* NbO5Ta in No. 6, neutral antisite Nb on the Ta sublattice, cell size N_atoms = 28: PBE calculated maximum gap around the Fermi energy 1.782 eV, calculated gap between the highest occupied and lowest unoccupied levels 1.782 eV
* PZT 50/50 in No. 99, neutral vacant O site (next to 1 Ti), cell size N_atoms = 30: AM05 calculated maximum gap around the Fermi energy 1.339 eV, calculated gap between the highest occupied and lowest unoccupied levels 0.690 eV
* GeO8Si2Sn in No. 6, F-on-O substitution (site 4 of 8), x_F = 6.25%: LDA calculated maximum gap around the Fermi energy 1.669 eV, calculated gap between the highest occupied and lowest unoccupied levels 0.000 eV
* Cd5Hg2Se8Zn in No. 8, I-on-Se substitution (site 2 of 8), x_I = 6.25%: optB88-vdW calculated maximum gap around the Fermi energy 0.425 eV, calculated gap between the highest occupied and lowest unoccupied levels 0.000 eV